[hybrid DFT (HSE06)] rutile GeO2 (P42/mnm), N on O's site next to a vacancy of O: E(2+/+) - E_VBM = 1.25 eV, E_CBM - E(2+/+) = 2.49 eV, E(+/-) - E_VBM = 3.15 eV, E_CBM - E(+/-) = 0.59 eV
[hybrid DFT (HSE06)] 4H-SiC (P63mc), Mg on Si's site next to Si on C's site (remark: Mg_Si–Si_C(+4) may not be converged): E(4+/3+) - E_VBM = 0.68 eV, E_CBM - E(4+/3+) = 2.46 eV
[r2SCAN with HSE06 band edges] AgCuAl2S4 (I-42m), Al on Cu's site (remark: further charges may be stable): E(2+/0) - E_VBM = 1.77 eV, E_CBM - E(2+/0) = 0.80 eV
[hybrid DFT (HSE06)] monoclinic hafnium dioxide (P2_1/c), complex formed by carbon replacing oxygen and a copper interstitial defect (remark: the host may rearrange around C_O–Cu_i(-3); a level of C_O–Cu_i may be missing): E(-/3-) - E_VBM = 5.46 eV, E_CBM - E(-/3-) = 0.22 eV
[r2SCAN with HSE06 band edges] Sr2BiScO6 (P21/c), Li on Sr's site (remark: further charges may be stable): E(2+/+) - E_VBM = 0.79 eV, E_CBM - E(2+/+) = 2.91 eV, E(+/-) - E_VBM = 0.86 eV, E_CBM - E(+/-) = 2.85 eV
[hybrid DFT (HSE06)] LaSb5O12 (R-3m), N on O's site, site 18h at 0.13 0.87 0.72: E(3+/2+) - E_VBM = 0.47 eV, E_CBM - E(3+/2+) = 4.23 eV, E(0/-) - E_VBM = 2.07 eV, E_CBM - E(0/-) = 2.63 eV
[hybrid DFT (HSE06)] monoclinic arsenic(III) selenide (As2Se3) (C2/m), arsenic self-interstitial: E(3+/2+) - E_VBM = 1.00 eV, E_CBM - E(3+/2+) = 0.01 eV, E(2+/+) - E_VBM = 1.01 eV, E_CBM - E(2+/+) = 0.00 eV
[r2SCAN+rVV10 with HSE06 band edges] CuAlTe2 (I-42d), interstitial Cu: E(+/0) - E_VBM = 1.34 eV, E_CBM - E(+/0) = 0.92 eV, E(0/-) - E_VBM = 1.46 eV, E_CBM - E(0/-) = 0.80 eV
[hybrid DFT (HSE06)] cubic zinc(II) oxide (ZnO) (F-43m), copper replacing zinc: E(+/0) - E_VBM = 0.19 eV, E_CBM - E(+/0) = 2.21 eV
[hybrid DFT (HSE06)] tetragonal silver cadmium aluminum oxide AgCd2AlO4 (I-42m), samarium replacing cadmium (remark: 4f levels left out): E(+/0) - E_VBM = 1.34 eV, E_CBM - E(+/0) = 0.02 eV
[r2SCAN with HSE06 band edges] hexagonal lithium magnesium ruthenium hydride LiMg2RuH7 (P6_3/mmc), aluminum replacing magnesium: E(+/0) - E_VBM = 4.46 eV, E_CBM - E(+/0) = 0.08 eV
[hybrid DFT (HSE06)] Ca4TiN4 (P-1), N vacancy, site 2i at 0.03 0.29 0.89 (remark: further charges may be stable): E(3+/+) - E_VBM = 0.85 eV, E_CBM - E(3+/+) = 1.63 eV, E(+/0) - E_VBM = 2.39 eV, E_CBM - E(+/0) = 0.09 eV